| compound | symmetry | case | theory | remark | result |
|---|---|---|---|---|---|
| H interstitial defect in the vicinity of the monoclinic HfO2(001)/a-SiO2 interface | - | 0.6 Å into the monoclinic HfO2 from interface 2, bonded to 1 O at charge +2, bonded to 1 Hf + 1 Si at charge -1 | HISS | one site in one model; a lower state of another sort isn't counted; the H stays a proton, with its electrons on the stack's own atoms; its depth differs with its charge; the same calculation in HSE06 missed its lab check | effective electron correlation energy, U_eff, of the defect in charge state +1 5.67 eV; effective electron correlation energy, U_eff, of the defect in charge state 0 -1.90 eV |
| diffusion of the Si self-interstitial along the coincidence interface of Si-terminated CoSi2(111) with N-terminated WC-type TaN(0001) | - | matched at 7:12 surface cells, rotated by 10.9°, TaN strained by -2.2% and -2.2% | r²SCAN | this method missed its lab check; an idealized interface; the defect's lowest form includes an antisite, and might come apart; a lower structure may exist; the clean interface may be only metastable | segregation energy referenced to the identical defect in bulk CoSi2 (negative values favor segregation) -2.11 eV |
| Mo-doped Σ5 (310)[001] symmetric tilt grain boundary in fcc Ir | - | substituting for Ir, 1.07 solute atoms per nm² | PBEsol+SOC + Landauer transport | the same calculation in r2SCAN missed its lab check on pure metals' clean boundaries; may not be converged | impurity-induced excess boundary resistance (resistance × area) 0.036 fΩ m²; AR 0.862 fΩ m²; mean electron reflection probability 62.7 %; specific Landauer conductance (per unit area) 0.7276 ×10¹⁵ S/m² |
| cubic Mo3Si | Pm-3n, #223 | V_Si defect | RPBE + dilute-defect thermodynamics | not checked against measurements | low-temperature effective formation energy at exact stoichiometry 2.83 eV |
| clean TiN(100) | - | reaction Mo(NMe2)4 → C8H23MoN4* + H* (by C-H scission, on the surface's metal atoms; Mo(NMe2)4 = tetrakis(dimethylamido)molybdenum) at a full inhibitor layer of aniline (bound by aniline → C6H6N* + ½ H2; 4.5 per nm²), less one molecule per cell,, 1.78 nm² cell | rev-vdW-DF2//r2SCAN+rVV10 | not checked against measurements; other bonds change too | reaction energy from the separated reactants to the adsorbed products 0.63 eV |
| sinoite (Si2N2O) | - | C_N-C_N, charge +2, C1 symmetry | PBEsol at r2SCAN's lattice | the structure may be metastable in r2SCAN | d(C–C) at the defect 1.418 Å |
| monoclinic ZrO2 | - | La_Zr defect, charge +2, spin 3/2, about C1 symmetry, nucleus: O with 3 Zr at 2.09 to 2.27 Å and 1 O at 2.31 Å, 5.33 Å from the atom with the most spin | r2SCAN on HSE06 geometries | a lower, rearranged state exists | CQ(¹⁷O) -6.56 MHz; spin-up minus spin-down electron count in the atom's Voronoi cell 0.408 electrons |
| gas-phase CO⁺ formation via e⁻ + RuH2(CO)2 → RuH2(CO) + CO⁺ + 2e⁻ | - | - | CCSD(T)//ωB97X-D3(BJ) | not checked against measurements | 0 K thermochemical threshold energy 15.63 eV |
| decomposition of chemisorbed or physisorbed SiH3CH2CHCH2 to surface-bound SiH2CH2CHCH2 and H on Ni/Si-terminated NiSi(111) | - | - | r2SCAN+rVV10//rev-vdW-DF2 | the same calculation in rev-vdW-DF2 missed its lab check | activation energy from the adsorbed reactant 0.11 eV; transition-state energy referenced to the vapor-phase reactant -1.85 eV |
| non-crystalline SiO2 with 4.1 surface OH groups per square nanometer | - | reaction O-H* + HfCp2Me2 → O-Hf(C5H5)2Me* + CH4 (HfCp2Me2 = bis(cyclopentadienyl)dimethylhafnium) at a full inhibitor layer of bis(dimethylamino)dimethylsilane (bound by SiMe2(NMe2)2 + H* → SiC4H12N* + C2H7N; 2.1 per nm²), less one molecule per cell,, 1.45 nm² cell, gas at 10 Pa | transition-state theory on rev-vdW-DF2//r2SCAN+rVV10 | not checked against measurements; one patch of a glass that a learned potential made; the reference layer relaxed to a lower form; the slab has a lower form; with estimated vibrations | Arrhenius activation energy Ea with the adsorbed state as initial state, T = 250 °C 0.77 eV; log10 of the rate constant from the adsorbed state in s⁻¹ at 250 °C 4.9; log10 of the rate constant of the reverse reaction in s⁻¹ at 250 °C -9.1; log10 of the desorption rate constant of the gaseous product in s⁻¹ at 250 °C 12.8; log10 of the reactive sticking coefficient at 250 °C -7.0 |
| isolated neutral Cl–K diatomic system | - | lowest electronic state found, classical scattering by the repulsive part of the potential, by centre-of-mass energy | scalar-relativistic Hartree-Fock | not checked against measurements | transport cross-section σtr at E = 100 eV 3.65 Å²; transport cross-section σtr at E = 300 eV 2.05 Å²; transport cross-section σtr at E = 1000 eV 0.890 Å²; transport cross-section σtr at E = 3000 eV 0.383 Å² |
| H_i near the interfaces of the Hf0.5Zr0.5O2/SiO2/Si(001) stack | - | 6.5 Å into the Si from interface 1, the upper (001) face of Si against SiO2, bonded to 2 Si at charge +1, bonded to 1 Si at charge -1, Fermi level at the VBM of Si, against H2 molecules | HSE06 | one site in one model; not checked against measurements | E_form(q = 0) 1.73 eV; E_form(q = -1) 2.41 eV |